First-principles data

Task: estimate the PBEsol+DMFT result for trigonal NbPd2P2 (P-3m1, No. 164).
Answer: largest long-lived d-shell local moment in the paramagnetic state 0.094 μB, maximum equal-time d-shell moment 1.725 μB and effective mass enhancement 1.072

Task: estimate the vdW-DF-cx result for rhombohedral RhPdO2 (R-3m, No. 166).
Answer: atomic volume 12.0 Å^3/atom

Task: estimate the LDA result for hexagonal BaLiSn (P6_3/mmc, No. 194).
Answer: electronic density of states near the Fermi level (within about 0.2 eV) 1.277 states/eV per atom

Q: What does HSE06 give for rhombohedral Pb3Sn2SeTe4 (R-3m, No. 166) (+0.8% equibiaxial strain in (11-20))?
A: The min. optical phonon freq. at Γ (imag. as negative) is -34.23 cm⁻¹.

Task: estimate the PBEsol result for rhombohedral KSnP (R3m, No. 160) (remark: without LO-TO splitting).
Answer: maximum zone-center phonon frequency (no LO-TO splitting) 301 cm⁻¹

Q: What does LDA give for orthorhombic PtGe (+3% equibiaxial strain in (001))?
A: The electronic density of states near the Fermi level (within about 0.2 eV) is 0.239 states/eV per atom, the energy difference ΔE with respect to the unstrained lattice is 20.03 meV per atom and the average in-plane normal stress (+ tensile, − compressive) is 6.618 GPa.

Q: What does r²SCAN+rVV10 give for trigonal Sn6SiC (P3m1, No. 156)?
A: The E_form is 0.49 eV per atom.

Task: estimate the PBEsol result for tetragonal Zr5Co4Cu (P4/mmm, No. 123) (remark: without LO-TO splitting).
Answer: maximum zone-center phonon frequency (no LO-TO splitting) 235 cm⁻¹

Q: What does r²SCAN give for Sr2BiSbO6 (R-3) (at 2 GPa)?
A: The calculated band gap Eg is 2.81 eV.

Q: What does HISS give for tetragonal LaAg2GeSi (I4mm, No. 107) (remark: without LO-TO splitting)?
A: The maximum zone-center phonon frequency (no LO-TO splitting) is 369 cm⁻¹.

Task: estimate the PBEsol+D3(BJ) result for orthorhombic Cu2POF5 (Imm2, No. 44) (remark: doubtful).
Answer: hole effective mass mh* harmonically averaged over directions 4.308 m_0

Q: What does OFR2 give for cubic K2NaIrH6 (Fm-3m, No. 225) (+1.6% equibiaxial strain in (110))?
A: The atomic volume is 12.8 Å^3/atom.